Computed values

ordered V$_2$Ge$_{0.5}$Si$_{0.5}$C [P-6m2, No. 187]
functional: r²SCAN
ε″ (interband, 0.5 eV): 38
ε″ (interband, 0.75 eV): 37
ε″ (interband, 1 eV): 28
ε″ (interband, 1.25 eV): 47
ε″ (interband, 1.5 eV): 25
ε″ (interband, 2 eV): 19

MgZr$_3$Ru$_2$ [P4/mmm, No. 123]
functional: r²SCAN
ε″ (interband, 3 eV): 14
ε″ (interband, 5 eV): 11

Ti2MnCo [Fm-3m]
functional: r²SCAN
ε″ (interband, 0.5 eV): 60
ε″ (interband, 0.75 eV): 50
ε″ (interband, 1 eV): 35
ε″ (interband, 1.25 eV): 26
ε″ (interband, 1.5 eV): 25
ε″ (interband, 2 eV): 30

BaIrIn$_3$ [I4mm, No. 107]
functional: r²SCAN
ε″ (interband, 0.5 eV): 59
ε″ (interband, 0.75 eV): 37
ε″ (interband, 1 eV): 37
ε″ (interband, 1.25 eV): 29
ε″ (interband, 1.5 eV): 20
ε″ (interband, 2 eV): 10